When LaNiIn (P-62m) (r2SCAN structure) is calculated with r2SCAN + Boltzmann transport with a constant mean free path (remark: this method missed its lab check; so anisotropic that a polycrystal's value can lie far from the mean), the apparent carrier concentration from the magnitude of the mean Hall coefficient at 295 K is 2.03 ×10²² cm⁻³ and the μH/λ at 295 K (mean free path λ in nm) is 1.85 cm²/(V s).